DFT results

CdCON2H4Cl2 (P-1)
functional: r2SCAN+rVV10
depth of the self-trapped hole's level: 2.12 eV
hole self-trapping energy: 0.79 eV

triclinic GaCl2F (P-1)
functional: r2SCAN+rVV10
depth of the self-trapped hole's level: 2.03 eV
hole self-trapping energy: 0.71 eV

triclinic Mg3Zn12AlOF31 (P1)
functional: r2SCAN+rVV10
depth of the self-trapped hole's level: 3.17 eV
hole self-trapping energy: 1.54 eV

triclinic Dy15AsO24 (P1)
functional: r²SCAN
depth of the self-trapped hole's level: 2.38 eV
hole self-trapping energy: 1.12 eV